Q: What does PBEsol on rescaled r2SCAN geometries give for interstitial B (B_i) diffusion in copper dialuminide (CuAl2) [I4/mcm] (remark: not checked against measurements)?
A: The migration barrier for 3D diffusion without ZPE correction is 1.61 eV and the activation energy for three-dimensional migration including r2SCAN zero-point energy is 1.58 eV.

Q: What does LAK on r2SCAN geometries give for an O atom (bonded to 2 Ga and 1 Zn; to 3 Ga and 1 Zn without the defect; 2.71 Å from the defect) at interstitial H (charge -1; as H on metal; nearest metals Ga at 1.6 Å, Ga at 2.1 Å, Ga at 2.9 Å, Zn at 3.1 Å and Zn at 3.2 Å) in amorphous gallium-zinc oxide (2:1 Ga:Zn) (remark: such values missed their lab check; a learned potential made the glass; usually not the lowest form at this charge; includes a lasting rearrangement of the glass)?
A: The ¹⁷O quadrupolar coupling constant C_Q is 2.70 MHz.

Q: What does ωB97M-V/SMD//B3LYP-D4 give for the fourth transition state in the aqueous oxidation of the Si-H bond of Si(OH)F2-H by peracetic acid (3 further explicit waters, etchant at 1 mol/L, multistep oxidation; at this point: H-O forms, Si-H breaks and O-O breaks) (remark: probably too high, as this functional overestimates saddles with a long O-O bond)?
A: The Si(central)–H(leaving) Wiberg index is 0.52, the IAO partial charge of the central Si is 1.78 e and the net atomic charge of the leaving H from IAO population analysis is -0.16 e.

Q: What does rev-vdW-DF2 give for the loss of one F atom from adsorbed CF3C(O)O to the Rh(211) surface, leaving CF2C(O)O* and F* (remark: not checked against measurements)?
A: The reaction energy for separately adsorbed reactants and products is -0.25 eV.

Task: estimate the r2SCAN+rVV10 result for a surface Ru atom (bonded to H, O and 9 Ru, and to Ge of the adsorbate; 1.0 Å below the adsorbate-free surface's top heavy atom) beside reacted GeH4 (split into GeH3 (on Ru) and H (on Ru)) on Ru(0001) surface with a 1/4 ML p(2×2) oxygen adlayer in hcp hollow sites (at a coverage of 0.99/nm²) (remark: other products may be lower).
Answer: r(Ru-H) 1.77 angstrom, r(Ru-O) 2.06 angstrom, shortest Ru–Ru bond length 2.61 angstrom, maximum Ru–Ru bond length 2.85 angstrom and Ru–Ge bond length to the adsorbate 2.50 angstrom

Q: What does PBE0-D3(BJ) give for gaseous HfCl3(O2CH)?
A: The shortest Hf–Cl bond distance between the central atom and a ligand is 2.309 angstrom, the r_max(Hf–Cl), central atom to ligand is 2.323 angstrom, the shortest Hf–O bond distance between the central atom and a ligand is 2.151 angstrom, the r_max(Hf–O), central atom to ligand is 2.223 angstrom, the IAO charge on the central Hf is 1.38 e and the net Bader charge on the Hf center is 2.53 e.

Task: estimate the rev-vdW-DF2 result for Cu_5 cluster on Ge(100)-(2×1) with H on both dimer atoms, one apiece (lowest total energy among the structures sampled, no cluster-surface reaction) (remark: the same calculation in r2SCAN+rVV10 missed its lab check; rests on an intact structure that is metastable against reacting with the surface).
Answer: formation energy per metal atom (reference: bulk metal) 1.16 eV, per-atom atomisation energy of the adsorbed cluster into gas-phase atoms, leaving the clean slab 2.44 eV and dissociation energy into adsorbed 3-atom and 2-atom clusters 1.20 eV

Task: estimate the rev-vdW-DF2//r2SCAN+rVV10 result for the etch step (*Si)2(*SiF)SiF → the surface without it + SiF2(g) (SiF2 leaving, with its neighbour's F; once the site has reacted with 1 F2) on clean silicon (100) surface with buckled Si-Si dimers and p(2×2) periodicity (cell area 1.18 nm²) (remark: not checked against measurements; for the first to leave a perfect terrace; it's only for a move to another site; its electronic state is in doubt; other bonds change too).
Answer: ΔE to the adsorbed final state, prior to desorption 2.75 eV

Task: estimate the LAK result for B2 AgCd (structure optimized with r2SCAN) (remark: the lattice has imaginary phonons at 295 K in one or more functionals).
Answer: resistivity–mean free path product, constant-λ approximation 9.13 ×10⁻¹⁶ Ω m²

Task: estimate the RPBE on r2SCAN+rVV10 geometries result for one Y atom on free-standing pristine monolayer 1H-MoS2 (remark: the same calculation in r2SCAN+rVV10 missed its lab check).
Answer: −ΔE_ads at the most stable site, relative to the free atom 1.79 eV and transition-state energy for penetration relative to the free atom 2.94 eV

Q: What does HSE06 give for a Tc substitutional on In in bixbyite indium oxide [Ia-3] (lowest-energy structure taken separately for each charge) (remark: the supercell may bias an open shell's anisotropy; not checked against measurements)?
A: The lowest principal value of the elastic dipole tensor for q = +2, EF = E_VBM (positive = expansive) is -4.5 eV, the middle eigenvalue of the elastic dipole tensor, charge state +2, EF at the valence band maximum (positive for lattice expansion) is -4.2 eV and the highest elastic dipole principal value for the defect with charge +2, Fermi level at the top of the valence band (expansion positive) is -3.7 eV.

Task: estimate the TASK on r2SCAN+rVV10 geometries result for ferroelectric orthorhombic (Pca2_1) HfO2(001) sandwiched between IrAl(110) electrodes under short-circuit conditions (thickness 8 cation planes, CsCl-structured IrAl strained in plane to the ferroelectric, atomically sharp interfaces, monodomain, polarization with respect to the cubic fluorite phase) (remark: the same calculation in r2SCAN+rVV10 missed its lab check; sensitive to the k-mesh; includes any change in the interface's bonding).
Answer: switching-induced shift of the electron injection barrier (P away from minus toward the electrode) 0.00 eV

Task: estimate the r2SCAN+rVV10 result for the reaction H* + H* → H2(g) (recombinative desorption) at the two atoms of one dimer (Si-H and Sn-H) on otherwise clean Si(001)-(2×1) surface (surface supercell of 2.36 nm²) (remark: the surface rearranged as it relaxed).
Answer: transition-state interatomic distance of the H–H bond made in the reaction 1.07 angstrom, R(Si-H) in the transition-state geometry, bond broken 1.62 angstrom, R(Sn-H) in the transition-state geometry, bond broken 2.40 angstrom and lower bound on the magnitude of the imaginary frequency at the transition state 948 1/cm

Task: estimate the transition-state theory on r2SCAN+rVV10 result for the reaction O-H* + Ru(tmm)(CO)3 → O-Ru(CO)3(tmm·H)* (Ru(tmm)(CO)3 = tricarbonyl(trimethylenemethane)ruthenium) at a full inhibitor layer of tris(dimethylamino)(methyl)silane (bound by SiMe(NMe2)3 + H* → SiC5H15N2* + C2H7N; 0.7 per nm²) on methylated amorphous SiO2 as a model for SiOCH, with 2.8 Si–CH3 nm⁻² and 1.4 OH nm⁻² (supercell area 1.45 nm², p_gas = 10 Pa) (remark: not checked against measurements; one patch of a glass that a learned potential made; the slab may have a lower form; with estimated vibrations).
Answer: log10 of the frequency factor for reaction of the adsorbed molecule in s⁻¹ at 250 °C 13.1 and log k (base 10, k in s⁻¹) for the surface reaction from the adsorbed state at 250 °C -3.8

Q: What does ωB97M-V//PBE0-D3(BJ) give for the gas-phase reaction HfH2 → HfH + H (remark: not checked against measurements; spin-contaminated; spin-orbit coupling is treated only roughly)?
A: The bond dissociation energy at 298 K (as an enthalpy) is 294.0 kJ mol⁻¹, the Gibbs energy change on reaction at 298 K and 1 bar is 265 kJ mol⁻¹, the Gibbs energy change on reaction at 500 K and 1 bar is 244 kJ mol⁻¹ and the Gibbs energy change on reaction at 700 K and 1 bar is 223 kJ mol⁻¹.

Q: What does HSE06 give for the H-P pair (H_i–P_Si) in β-silicon nitride (charge -1, spin 1/2, about C1 symmetry, nucleus: N with 2 Si at 1.65 to 1.66 Å, 2.51 Å from the atom with the most spin) (remark: this charge is never the stable one)?
A: The ¹⁴N isotropic hyperfine coupling constant is 29.6 MHz, the ¹⁴N anisotropic hyperfine constant b (A∥ = a + 2b) is 4.36 MHz, the e²Qq/h (¹⁴N) is -1.24 MHz, the ηQ is 0.61, the spin density integrated over the atom's Voronoi cell is 0.097 electrons and the PAW-sphere s spin population of the atom is 0.010 electrons.

Task: estimate the r2SCAN result for an O vacancy near the SiO2/Si3N4 interface (a-Si3N4, 0.2 Å from interface 1, 2-Si-bonded site, EF at a-Si3N4 VBM, chemical potential from the O2 molecule) (remark: one site in one model; the defect moves or rebonds away from this site; not converged with the cell's size; not checked against measurements).
Answer: ΔHf (q = +2) 6.93 eV

Task: estimate the HSE06 on r2SCAN geometries result for a Zn atom (bonded to 4 O; 2.83 Å from the defect) at interstitial H (charge -1; as H on metal; nearest metals Zn at 1.6 Å, Zn at 1.9 Å, Zn at 2.8 Å, Zn at 3.0 Å and In at 3.1 Å) in a-InGaZnO (In:Ga:Zn = 2:1:3) (remark: such values missed their lab check; a learned potential made the glass; the structure isn't a minimum in HSE06; usually not the lowest form at this charge).
Answer: ⁶⁷Zn quadrupolar coupling constant C_Q 25.9 MHz

Task: estimate the ωB97M-V without VV10//ωB97X-D3(BJ) result for gaseous WSF4 (name: tetrafluorosulfidotungsten) (remark: not checked against measurements).
Answer: static isotropic electronic polarizability α_iso 9.04 Å³

Task: estimate the rev-vdW-DF2//r2SCAN+rVV10 result for a neutral Ge atom on Si's site in H-covered 4H-SiC(0001) (0.98 nm² cell) (remark: r2SCAN+rVV10 missed its lab check).
Answer: segregation energy from the fifth atomic layer to the top atomic layer (negative if favourable) -0.21 eV and segregation energy, E(atomic layer 3) − E(atomic layer 5) 0.01 eV

Task: estimate the PBEsol (partly with r2SCAN force constants) + T-matrix result for interstitial Ta in wurtzite AlN [P63mc] (charge +5) (remark: not checked against measurements; the defect's scattering is probably a little low; a weak resonance can come from the cell's size).
Answer: phonon-scattering resonance frequency f_res 2.5 THz

Task: estimate the r2SCAN result for a Sb substitutional on N in wurtzite gallium nitride (overall spin moment 1 μB when the defect charge is +3, 2 μB when it is +2) (remark: the spin is unsure; one charge would lose its carrier to a band; this method missed its lab check).
Answer: trap level Et − Ev (+2/+3) -0.46 eV and trap depth Ec − Et (+2/+3) 2.82 eV

Q: What does HSE06 on r2SCAN geometries give for an O atom (bonded to 3 In at 2.03 to 2.13 Å) in a-InGaZnO (In:Ga:Zn = 4:1:1) (sample 3, generated by quenching, no defect introduced) (remark: such values missed their lab check; a learned potential made the glass)?
A: The ¹⁷O quadrupolar coupling constant C_Q is 6.12 MHz.

Q: What does PBE0-D3(BJ) on r2SCAN+rVV10 geometries give for one Xe atom in amorphous SiO2 with one OH group to six Si (modelled as Si36O75H6) (at one cell's lowest site, centred 3.24 Å from the nearest atom of the undisturbed glass, closest contact Xe to O 3.29 Å) (remark: not checked against measurements; the glass is a bond-switching model)?
A: The solution energy (relative to the free gas, negative if bound) is -0.32 eV.

Q: What does r2SCAN give for fcc Ir Σ9 (221)[1-10] symmetrical tilt grain boundary with P impurity (one solute per 0.89 nm² of boundary area) (remark: only its sign was checked against measurements)?
A: The Rice-Wang change in work of separation per solute atom, solute left in its as-cleaved position (negative if embrittling) is -1.43 eV and the change in the Griffith work of interfacial separation due to the solute (solute left at the site where cleavage finds it) is -0.26 J/m2.

Task: estimate the ωB97X-D3(BJ) result for gaseous Ni(CO)3(NMe3)⁺ (doublet, cation of: tricarbonyl(trimethylamine)nickel).
Answer: distance between the central Ni atom and a coordinating C atom 1.959 angstrom, d(Ni–N) 2.053 angstrom, narrowest C–Ni–C angle 101 deg, maximum C–Ni–C valence angle 119 deg, narrowest C–Ni–N angle 100 deg and largest C–Ni–N bond angle 139 deg

Task: estimate the r2SCAN result for a Zn atom (neighbours O at 1.95, 1.96 and 1.99 Å; nearest metal Zn at 2.86 Å; 1.92 Å from the defect) at an O vacancy (charge +1; the missing O was bonded to 1 Ga and 3 Zn; nearest metals Ga at 1.7 Å, Zn at 1.9 Å, Zn at 2.2 Å, Zn at 2.7 Å and Zn at 3.3 Å) in amorphous gallium-zinc oxide (1:5 Ga:Zn) (remark: not checked against measurements; a learned potential made the glass; the structure isn't a minimum in HSE06; the isotropic part lacks core polarization; this form is never the stable one in HSE06).
Answer: ⁶⁷Zn Fermi contact coupling constant 171 MHz, smallest-magnitude principal value of the ⁶⁷Zn hyperfine tensor 161 MHz, principal value of A(⁶⁷Zn) with the second-largest magnitude 163 MHz and principal ⁶⁷Zn hyperfine coupling constant of largest magnitude 188 MHz

Q: What does ωB97M-V//ωB97X-D3(BJ) give for the gas-phase dissociation GeH2(CO)⁻ → GeH(CO)⁻ + H (remark: not checked against measurements)?
A: The 0 K dissociation energy is 2.06 eV.

Q: What does r2SCAN+rVV10 give for WZ Al0.67Sc0.33N(0001) between (0001)-oriented titanium plates with no voltage across them (8 cation planes thick, ordered alloy with zigzag chains of the rarer cation, hcp Ti strained to fit the film, single domain, planes counted from the interface that the polarization points away from) (remark: not checked against measurements; an electrode reconstructed; an interface reacted)?
A: The out-of-plane polar offset Δz(cation–anion) at cation plane 7 is 0.57 angstrom and the out-of-plane polar offset Δz(cation–anion) at cation plane 8 is -2.29 angstrom.

Q: What does r2SCAN give for the 12 non-hydroxyl O atoms (those within 4 Å of the defect) at interstitial H (charge +1; as a hydroxyl; nearest metals In at 2.8 Å, Zn at 2.9 Å, In at 3.0 Å, Zn at 3.0 Å and In at 3.1 Å) in amorphous InGaZnO4 of low density (5.24 g/cm³) (remark: not checked against measurements; a learned potential made the glass; includes a lasting rearrangement of the glass; without the cell's charged background, about 0.2 eV higher per unit of positive charge)?
A: The average defect-induced change in the initial-state O 1s binding energy of the same atoms is 0.00 eV.

Task: estimate the r2SCAN result for an O atom (bonded to 2 In and 2 Zn; 3.74 Å from the defect) at interstitial H (charge +1; as a hydroxyl; nearest metals Zn at 2.1 Å, Zn at 2.4 Å, In at 2.6 Å, In at 2.7 Å and Zn at 2.7 Å) in amorphous In-Zn oxide (In:Zn = 1:3) (remark: not checked against measurements; a learned potential made the glass; includes a lasting rearrangement of the glass; without the cell's charged background, about 0.2 eV higher per unit of positive charge; with the core hole its sign may differ).
Answer: O 1s binding energy shift in the initial-state approximation, relative to the O mean in the pristine film -0.54 eV and O 1s BE shift (initial state only, same atom, defective minus pristine) 0.06 eV

Task: estimate the r2SCAN on r2SCAN+rVV10 geometries result for an antipolar o-ZrO2 (211) film (Pbca, freestanding, 4 cation layers thick) (indices defined for lattice constants 10.1, 5.3, 5.1 Å, nothing adsorbed) (remark: not checked against measurements).
Answer: surface energy σ (mean of both faces) 1.2 J/m2, E_rel (reference: bulk monoclinic P21/c) 481.3 meV per cation, bulk energy difference ΔE, parent phase minus monoclinic (P21/c) phase 39.8 meV per cation and magnitude of the vacuum-level offset between the two faces 0.00 eV